Simulation summary

With HISS, we obtain for a silicon dangling bond back-bonded to three oxygen atoms near the interface of SiO₂ with Si₀.₇₅Ge₀.₂₅(110) coherently strained to Si (4.3 Å into the amorphous SiO2 from interface 2, total charge 0, reaction: Si• + NH3 → Si-NH2 + H) (remark: one path at one site in one model; the bonds that change differ from those named; an end point may not be fully relaxed; not checked against measurements) a saddle-point energy relative to the neutral dangling bond and NH₃ at infinite separation of 0.43 eV.
With r²SCAN, we obtain for an interfacial Si dangling bond (O₂Si back-bonds) at the Si(110)/SiO₂ interface (1.4 Å into the amorphous SiO2 from interface 1, total charge 0, reaction: Si• + NH3 → Si-NH2 + H) (remark: one path at one site in one model; the released atom ends up bonded, not free; an end point may not be fully relaxed; more than one step, with one saddle converged; not checked against measurements) a saddle-point energy relative to the neutral dangling bond and NH₃ at infinite separation of 0.43 eV.
Calculations on a C_3≡Si• defect near the interface of SiO₂ on the polar faces of 4H-SiC (0.8 Å into the 4H-SiC from interface 1, the Si face, (0001), of 4H-SiC against SiO2, total charge 0, reaction: Si• + NH3 → Si-NH2 + H) with r2SCAN+rVV10 (remark: one path at one site in one model; an end point may not be fully relaxed; more than one step, with one saddle converged; not checked against measurements) yield a saddle-point energy relative to the neutral dangling bond and NH₃ at infinite separation of 2.05 eV.
Calculations on Si dangling bond back-bonded to two N and one O near the Si₄O₅N₂/Si(001) interface (1.9 Å into the amorphous Si4O5N2 from interface 1, total charge 0, reaction: Si• + NH3 → Si-NH2 + H) with RPBE (remark: one path at one site in one model; the bonds that change differ from those named; the released atom ends up bonded, not free; not checked against measurements) yield a saddle-point energy relative to the neutral dangling bond and NH₃ at infinite separation of 0.75 eV and an energy of the final state with respect to the neutral dangling bond plus free NH₃ of -0.15 eV.
With r2SCAN+rVV10, we obtain for a Ga DB (As_2O back-bonded) near Al₂O₃/GaAs(001) with Ga termination (0.5 Å into the GaAs from interface 2, the lower cation-terminated (001) face of GaAs against Al2O3, total charge 0, reaction: Ga• + NH3 → Ga-NH2 + H) (remark: one path at one site in one model; the released atom ends up bonded, not free; not checked against measurements) a saddle-point energy relative to the neutral dangling bond and NH₃ at infinite separation of 0.74 eV and an energy of the final state with respect to the neutral dangling bond plus free NH₃ of 0.35 eV.
Calculations on a Si dangling bond (backed by two Si and one O) near the interface of Al2O3 on Si(001) (0.6 Å into the Si from interface 1, the upper (001) face of Si against Al2O3, total charge 0, reaction: Si• + NH3 → Si-NH2 + H) with HSE06 (remark: one path at one site in one model; the bonds that change differ from those named; the released atom ends up bonded, not free; not checked against measurements) yield a saddle-point energy relative to the neutral dangling bond and NH₃ at infinite separation of 0.73 eV and an energy of the final state with respect to the neutral dangling bond plus free NH₃ of 0.47 eV.
Calculations on an O3≡Ge• dangling bond near the GeO₂/Ge(001) interface (3.7 Å into the amorphous GeO2 from interface 2, total charge 0, reaction: Ge• + NH3 → Ge-NH2 + H) with r²SCAN (remark: one path at one site in one model; the bonds that change differ from those named; an end point may not be fully relaxed; not checked against measurements) yield a saddle-point energy relative to the neutral dangling bond and NH₃ at infinite separation of 1.18 eV.
With r²SCAN, we obtain for a Si dangling bond (backed by two N and one O) near the interface of Si2N2O on Si(001) (3.4 Å into the amorphous Si2N2O from interface 2, total charge 0, reaction: Si• + NH3 → Si-NH2 + H) (remark: one path at one site in one model; the bonds that change differ from those named; the released atom ends up bonded, not free; not checked against measurements) a saddle-point energy relative to the neutral dangling bond and NH₃ at infinite separation of 1.58 eV and an energy of the final state with respect to the neutral dangling bond plus free NH₃ of 0.30 eV.